Ti4AuC2Sb [P-6m2] by r2SCAN => imaginary part of the interband dielectric function at 0.5 eV 111, imaginary part of the interband dielectric function at 0.75 eV 55, imaginary part of the interband dielectric function at 1 eV 47, imaginary part of the interband dielectric function at 1.25 eV 32, imaginary part of the interband dielectric function at 1.5 eV 23, imaginary part of the interband dielectric function at 2 eV 17
BiCrO3 [R3c] by r²SCAN+U => bulk elastic modulus 138 GPa
Y2CoNi3P4 [P-4m2] by r2SCAN => resistivity–mean free path product along the worst axis 37.7 ×10⁻¹⁶ Ω m², spin polarization of the current 33 %
C4N4S4Cl2 [Pbca] by r²SCAN+rVV10 => conduction-band density-of-states effective mass 3.3 m_0, Nc at 300 K 1.5e+20 cm^-3, gap to the next-higher conduction band 0.03 eV, hole effective mass mp* 1.9 m_0, density-of-states mass md* for holes 3.3 m_0, effective valence band density of states (300 K) 1.5e+20 cm^-3
VPt12In3 [P4/mmm] by r2SCAN => shortest Pt–Pt distance 2.72 angstrom, V–Pt nearest-neighbor distance 2.72 angstrom, Pt–In nearest-neighbor distance 2.82 angstrom
K2Na2ThO4 [C2/m] by r2SCAN => calculated lowest direct energy gap with spin–orbit effects 2.32 eV
NbMn3Rh4 [P4/mmm] by r2SCAN => resistivity–mean free path product along the worst axis 51.2 ×10⁻¹⁶ Ω m², spin polarization of the current 23 %
Cu15Al4Ge [P4/mmm] by r2SCAN => Cu–Al nearest-neighbor distance 2.57 angstrom, shortest Cu–Cu distance 2.57 angstrom, Cu–Ge nearest-neighbor distance 2.58 angstrom
CaNi3ZnC [P6/mmm] by r2SCAN => imaginary part of the interband dielectric function at 3 eV 9.3, imaginary part of the interband dielectric function at 5 eV 6.3
Cs9Fe2O8 [C2/c] by r²SCAN+U => Fe 3d PDOS at EF (states/eV/Fe atom) 1.05, O 2p PDOS at EF (states/eV/O atom) 0.95
MnSeO4·H2O [C2/c] by r²SCAN+U => 2p orbital population per O atom (occupied states) 5.0, VBM-referenced center of mass of the occupied O 2p partial DOS -4.09 eV
NiAuZn3 [P21/m] by r2SCAN => resistivity–mean free path product along the worst axis 16.0 ×10⁻¹⁶ Ω m²